| Formula | Symmetry | Case | Theory | Defect formation enthalpy ΔH_f [eV] |
|---|---|---|---|---|
| monoclinic SnSi₇C₂ | Cm | neutral Li interstitial (Liᵢ), 30-atom supercell, referenced to the pure elements | PET-OMAD-S (machine-learned potential) | 0.02 |
| ScMnAl | Imma | neutral Mn-on-Al antisite, 36-atom cell, from the pure elements | MACE-MPA-0 (machine-learned potential) | 0.63 |
| cubic sodium radium iridium hydride NaRaIrH₆ | F4̄3m | neutral Ra monovacancy (V_Ra), 36-atom supercell, referenced to the pure elements | PBEsol+D3(BJ)-ATM | 8.39 |
| orthorhombic magnesium titanium nitride MgTi₄N₅ | Immm | neutral N self-interstitial (Nᵢ), 50-atom supercell, referenced to the pure elements | r2SCAN | 4.16 |